DFT results

NaCoGeO₄ in P-6 by DFT-r2SCAN => magnetic moment 0.00 Bohr magnetons per atom